Computed values

HSE06 on r2SCAN geometries predicts that an O atom (bonded to 2 In, 1 Ga and 1 Zn; to 1 In, 1 Ga and 1 Zn without the defect; 2.60 Å from the defect) at an O vacancy holding two H (charge +2; as one H on metal and a hydroxyl; the missing O was bonded to 3 In and 1 Zn; nearest metals In at 2.0 Å, In at 2.3 Å, In at 2.4 Å, Zn at 2.4 Å and Zn at 3.0 Å) in amorphous InGaZnO4 (remark: such values missed their lab check; a learned potential made the glass; the sign means little, as η is near 1) has a ¹⁷O quadrupolar coupling constant C_Q of -2.53 MHz.